DFT results

Within LDA, wurtzite CdSe (P6_3mc) is found to have a min. optical phonon freq. at Γ (imag. as negative) of 29.83 cm-1.
Within PBE+D3(BJ), InAlPCl (R3m) is found to have a min. optical phonon freq. at Γ (imag. as negative) of -35.40 cm-1.
Within PBEsol, a sheet of CoCl2 is found to have a min. optical phonon freq. at Γ (imag. as negative) of 154.7 cm-1.
Within MACE-MPA-0 (machine-learned potential), CsCl-type NiAl (uniaxial strain ε = +1.2% along [001]) is found to have a min. optical phonon freq. at Γ (imag. as negative) of 272.9 cm-1.
TiSiC2 (P3m1) was studied in r2SCAN, where its min. optical phonon freq. at Γ (imag. as negative) equals 206.3 cm-1.
Within rVV10, ZrPtS4 (P2/m) is found to have a min. optical phonon freq. at Γ (imag. as negative) of -106.8 cm-1.
Within PET-OMat-S (machine-learned potential), SnGeSi6 (P-42m) (uniaxial strain ε = +2.25% along [110]) is found to have a min. optical phonon freq. at Γ (imag. as negative) of 83.22 cm-1.
Ga2SeS (P2_1/m) was studied in PET-OMAD-S+D3(BJ) (machine-learned potential), where its min. optical phonon freq. at Γ (imag. as negative) equals 47.76 cm-1.
Within MACE-MPA-0 (machine-learned potential), strontium hafnium nickel antimonide (SrHfNi2Sb2) (R3m) is found to have a min. optical phonon freq. at Γ (imag. as negative) of 70.09 cm-1.
Within PBEsol, hafnium zirconium oxide (HfZrO4) (P4/mmm) is found to have a min. optical phonon freq. at Γ (imag. as negative) of -208.2 cm-1, an average high-frequency dielectric constant of 5.583, a long-wavelength index of refraction (isotropic average) of 2.363 and a linear birefringence (e-ray index minus o-ray index) of 0.002.
Within PET-OMAD-S (machine-learned potential), Ga7N4As3 (R3m) is found to have a min. optical phonon freq. at Γ (imag. as negative) of 39.29 cm-1.
Within SevenNet-0 (machine-learned potential), Sn2CdSeTe2 (P3m1) is found to have a min. optical phonon freq. at Γ (imag. as negative) of 20.63 cm-1.